First-principles data

Compound & Space group & Method & Result \\
\hline
Li$_{3}$BN$_{2}$ & P4$_{2}$/mnm, #136 & diffusion Monte Carlo on cohesion (with LDA's fixed nodes, against r2SCAN) & DMC correction to E$_{coh}$ 0.03 eV atom⁻¹ \\
Cu$_{2}$Cr$_{3}$TiS$_{8}$ & R$\bar{3}$m, #166 & r²SCAN & formation enthalpy -1.02 eV atom⁻¹ \\
BaSe$_{2}$O$_{5}$ & P2$_{1}$/c, #14 & diffusion Monte Carlo on cohesion (with LDA's fixed nodes) & E$_{coh}$ (DMC) 4.13 eV atom⁻¹ \\
YTaSi & P4/nmm, #129 & r²SCAN & mean atomic volume 20.7 A^3/atom \\